Rb2NbCl6 (space group Fm-3m)
functional: DFT-PBEsol
lowest zone-centre optic mode frequency (negative when imaginary): 39.12 cm^-1